DFT results

| formula | space group | system | theory | remark | result |
|---|---|---|---|---|---|
| the aqueous cleavage of the Si-Ge bond of Si(GeH3)(OH)2-GeH3 (a cluster model of SiGe) by acid hydrolysis with H3O⁺ | - | 3 further explicit waters, etchant at 1 mol/L, direct path with no adduct | LC-ωPBE-D3(BJ)/SMD//B3LYP-D4 | this method missed its lab check; probably too high, as the hydronium must stay beside the bond | Gibbs free energy of the reactant complex relative to the separated reactants at 25 °C 32.5 kJ/mol; Gibbs free energy of the first transition state (Si–O formation, Si–Ge cleavage and H transfer) relative to the separated reactants at 25 °C 139.6 kJ/mol; relative free energy of the post-cleavage intermediate carrying a new group on its center (25 °C, sum of isolated reactants set to zero) 128.0 kJ/mol; relative Gibbs energy of the post-reaction complex (25 °C, separated reactants as zero) -39.8 kJ/mol |
| gas-phase dissociative electron attachment e⁻ + tfac → CH3C(O)CHCO + CF3⁻ | - | parent molecule: the neutral radical of the trifluoroacetylacetonato ligand | B2GP-PLYP-D3(BJ)//ωB97X-D3(BJ) | not checked against measurements | 0 K thermochemical limit for the reaction -0.68 eV |
| amorphous Ga-Zn oxide (Ga:Zn = 2:1) | - | O atom (bonded to 3 Ga; 3.52 Å from the defect) at an O vacancy holding one H (charge -1; as H on metal; the missing O was bonded to 2 Ga and 1 Zn; nearest metals Ga at 1.3 Å, Ga at 2.0 Å, Zn at 2.1 Å, Ga at 3.1 Å and Ga at 3.3 Å) | r²SCAN | not checked against measurements; a learned potential made the glass; metals trap two of the electrons, and in HSE06 such forms are almost never as stable as charge +1; without the cell's charged background, about 0.2 eV higher per unit of positive charge; with the core hole its sign may differ | initial-state O 1s core-level binding energy shift relative to the O average in the defect-free film 0.96 eV; O 1s binding energy shift in the initial-state approximation, relative to the same atom without the defect 0.06 eV |
| P on Si's site with added H near the interface of HfO2/SiO2 on Si0.75Ge0.25(001) strained to Si | - | distance into Si0.75Ge0.25 from interface 1: 3.1 Å (upper (001) face of Si0.75Ge0.25, SiO2 overlayer) | HSE | one site in one model; one charge is only metastable; the passivant doesn't stay bonded at the defect; its depth differs with its charge; this method missed its lab check | E(+1/0) − EV, with EV of Si0.75Ge0.25 -0.44 eV |
| short-circuited Pt(001)/KNbO3(001)/Pt(001) capacitor with a tetragonal P4mm film | - | 17 cation planes thick, ending in KO, fcc Pt strained to fit the film, abrupt single-domain model, at the interface that the polarization points away from | r2SCAN+rVV10 | not checked against measurements | areal density of contacts between oxygen in the film and platinum in the electrode 6.3 per nm²; minimum distance between O in the film and Pt in the electrode 1.99 Å; average O(film)–Pt(electrode) bond length 1.99 Å; areal density of contacts between potassium in the film and platinum in the electrode 31.7 per nm²; minimum distance between K in the film and Pt in the electrode 2.79 Å; average K(film)–Pt(electrode) bond length 3.48 Å |
| cyclo[CH(SiH3)CHCHCHCH]* → Cp(ads) + SiH3* on the Si-terminated (111) surface of CoSi2 | - | - | rev-vdW-DF2 | not checked against measurements | reaction energy at infinite separation of the adsorbed species -0.69 eV |
| gaseous SiCl3(NHMe) | - | name: trichloro(methylamino)silane | binary-encounter-Bethe (BEB) theory on Hartree-Fock orbitals with an ωB97M-V threshold | not checked against measurements | ionization rate constant Kiz for Maxwellian electrons at Te = 2 eV 2.4e-16 m³/s; ionization rate constant Kiz for Maxwellian electrons at Te = 3 eV 2.4e-15 m³/s; ionization rate constant Kiz for Maxwellian electrons at Te = 5 eV 1.8e-14 m³/s; ionization rate constant Kiz for Maxwellian electrons at Te = 10 eV 1e-13 m³/s |
| LiGe | I4_1/amd | relaxed using the r2SCAN functional | r²SCAN | - | ⟨vF⟩ 8.79 ×10⁵ m/s |
| gaseous InO⁺ | - | triplet, in loosely held pieces, cation of: indium monoxide | B2GP-PLYP-D3(BJ)//ωB97X-D3(BJ) | the singlet is spin-contaminated, so the true gap is probably about twice this | ΔE(triplet → singlet) excluding zero-point energy 0.71 eV |
| amorphous InGaZnO4 with a low mass density of 4.75 g cm⁻³ | - | O atom (bonded to 1 In and 2 Ga; 3.96 Å from the defect) at an O vacancy (charge +2; the missing O was bonded to 1 In, 1 Ga and 1 Zn; nearest metals Zn at 2.0 Å, In at 2.3 Å, Ga at 2.9 Å, Zn at 3.2 Å and Ga at 3.3 Å) | LAK on r2SCAN geometries | such values missed their lab check; a learned potential made the glass | ¹⁷O QCC (C_Q) 3.49 MHz |
| Si(100)-(2×1), with one H on each dimer atom | - | reaction Si-H* + SiH4 → Si-SiH3* + H2 (ligand exchange on a hydrogen-ended surface), 1.18 nm² cell | transition-state theory on HSE06-D3(BJ)//r2SCAN+rVV10 with a ωB97M-V cluster correction | not checked against measurements | log10(kf/s⁻¹) at 300 °C starting from the adsorbed pre-reaction complex -12.6; log10(kf/s⁻¹) at 400 °C starting from the adsorbed pre-reaction complex -9.0 |
| amorphous phase of SiO2 | - | reaction Si-O + CH3OH → Si-OCH3 + H-O of one molecule with one Si-O bond, at one 1.62 Å bond picked for a low product, with the attacked Si bonded to 4 O, and the leaving O to 2 Si at an angle of 143° to the bond, with the molecule beside it, before it reacts | r2SCAN+rVV10 | a learned potential made the glass | interatomic distance from the attacked Si center to the leaving-group O 1.62 Å; distance between the attacked Si and the O of the molecule 2.77 Å; distance between the O of the molecule and the transferred H 0.97 Å; O···H distance (leaving atom to transferred atom) 3.20 Å |
| single nitrogen adatom on a bare TiN(100) surface | - | - | transition-state theory on RPBE | the same calculation in r2SCAN+rVV10 missed its lab check on barriers; the prefactor is assumed, and may be tenfold off | rate constant k_hop(25 °C) per path, easiest direction 42 s⁻¹; rate constant k_hop(100 °C) per path, easiest direction 9200 s⁻¹; rate constant k_hop(250 °C) per path, easiest direction 4.7e+06 s⁻¹; rate constant k_hop(400 °C) per path, easiest direction 1.6e+08 s⁻¹ |
| amorphous In-Ga-Zn-O (In:Ga:Zn = 5:1:3) | - | Ga atom (bonded to 4 O; 3.43 Å from the defect) at an O vacancy (charge 0; the missing O was bonded to 1 Ga and 2 Zn; nearest metals Ga at 1.6 Å, Zn at 1.7 Å, Zn at 1.8 Å, In at 3.0 Å and Ga at 3.4 Å) | r²SCAN | not checked against measurements; a learned potential made the glass; with the core hole its sign may differ | initial-state Ga 1s core-level binding energy shift relative to the Ga average in the defect-free film 0.51 eV; Ga 1s binding energy shift in the initial-state approximation, relative to the same atom without the defect -0.09 eV |
| Ca2MgPt2 | Immm | - | r2SCAN + Boltzmann transport | this method missed its lab check | a-axis electron mean free path at 295 K, ρλ/ρph 16.1 nm; b-axis electron mean free path at 295 K, ρλ/ρph 15.2 nm; electron mean free path in the c direction at 295 K, as the ρλ product over the electron-phonon resistivity 16.0 nm; current-weighted electron mean free path along the a axis at 295 K 17.3 nm; λe along b (current-weighted, T = 295 K) 16.7 nm; current-weighted electron MFP along c at 295 K 17.9 nm |
| the reaction CH3C* → CH3* + C* on Mo/N-terminated β-Mo2N(001) | - | - | harmonic transition-state theory on optB88-vdW//rev-vdW-DF2 | the same calculation in rev-vdW-DF2 missed its lab check on barriers | decadic logarithm of the forward rate coefficient in s⁻¹ at 200 °C 6.0; decadic logarithm of the forward rate coefficient in s⁻¹ at 300 °C 7.4; decadic logarithm of the forward rate coefficient in s⁻¹ at 400 °C 8.4; log10 of the reverse rate constant in s⁻¹ at 300 °C, per site at unit coverages 4.8 |
| amorphous ternary oxide containing indium and gallium in a mole ratio of 1 to 5 | - | Ga atom (neighbours O at 1.83, 1.85 and 1.90 Å; nearest metal Ga at 3.15 Å; 1.72 Å from the defect) at an O vacancy (charge +1; the missing O was bonded to 3 Ga; nearest metals Ga at 1.7 Å, Ga at 1.8 Å, Ga at 2.3 Å, Ga at 2.7 Å and Ga at 3.4 Å) | LAK on r2SCAN geometries | not checked against measurements; a learned potential made the glass; the structure isn't a minimum in HSE06; the isotropic part lacks core polarization; this form is never the stable one in HSE06 | isotropic ⁶⁹Ga hyperfine interaction A_iso 709 MHz; ⁶⁹Ga hyperfine tensor eigenvalue closest to zero 665 MHz; principal value of A(⁶⁹Ga) with the second-largest magnitude 668 MHz; ⁶⁹Ga hyperfine principal value (largest in magnitude) 793 MHz |
| amorphous In-Ga oxide (In:Ga = 1:2) | - | Ga atom (bonded to 4 O; to 5 O without the defect; 2.16 Å from the defect) at an O vacancy holding two H (charge +2; as one H on metal and a hydroxyl; the missing O was bonded to 1 In and 2 Ga; nearest metals Ga at 1.8 Å, In at 2.1 Å, Ga at 2.2 Å, In at 3.3 Å and Ga at 3.6 Å) | LAK on r2SCAN geometries | such values missed their lab check; a learned potential made the glass; the structure isn't a minimum in HSE06 | ⁷¹Ga NMR quadrupolar coupling parameter C_Q -23.6 MHz |
| cristobalite-like GeSe2 | I-42d | Se-site Sn (Sn_{Se}) | DD-RSH-CAM | - | max. stable charge state q 2 e; q_min (lowest stable charge state) -2 e |
| gas-phase reaction Cr(mmp)3 → Cr(mmp)2 + mmp | - | mmp: 1-methoxy-2-methyl-2-propoxo | ωB97M-V//PBE0-D3(BJ) | not checked against measurements | bond strength as the dissociation enthalpy at T = 298 K 322.4 kJ/mol; free energy change ΔG for the reaction at 298 K, 1 bar 250 kJ/mol; free energy change ΔG for the reaction at 500 K, 1 bar 201 kJ/mol; free energy change ΔG for the reaction at 700 K, 1 bar 152 kJ/mol |
| H2(ads) on O-precovered Rh(111) with an O areal density of 7.9 × 10^14 cm⁻² | - | in-plane cell area 1.01 nm² | r2SCAN+rVV10//rev-vdW-DF2 | the same calculation in rev-vdW-DF2 missed its lab check on clean surfaces; it may split as it lands; the slab's lower magnetic state isn't used; it binds differently on the clean surface | change in E_ads with respect to the pristine surface (positive = less strongly bound) 0.57 eV |
| Ge-O bond breaking by OH⁻(aq) in GeO2 modeled as a GeCl3-OGeH3 cluster | - | 3 added explicit waters, c(etchant) = 1 mol/L, along the associative path | ωB97M-V/SMD//B3LYP-D4 | this method missed its lab check; the change with temperature is unreliable | Gibbs free energy barrier at 80 °C (largest rise from the reactants or any preceding minimum) 54.9 kJ/mol; log10 of the reaction rate per bond in 1/s from the Eyring equation at 80 °C with 1 M etchant 4.7 |
| the reaction H2O* → OH* + H* on Ru(0001) precovered with 1.9 (EtCp) per nm² | - | 1.59 nm² cell | optB88-vdW//rev-vdW-DF2 | the same calculation in rev-vdW-DF2 missed its lab check on clean surfaces' barriers; any barrier to entering the layer is left out | energy of the activated complex relative to the reactant in the gas phase 0.13 eV |
| free-standing HfO2 slab (parent phase: monoclinic P21/c, orientation: (111), cation layers: 2) | - | 4 × (O → 2 F) per face per cell, cell area 49 Å² | one-shot HSE06 on r2SCAN+rVV10 orbitals and geometries | this method missed its lab check; it may have no barrier to the lower form; only metastable; the k-mesh can miss a band edge | mean bulk-based ionization potential (IP) of the top and bottom surfaces 10.88 eV |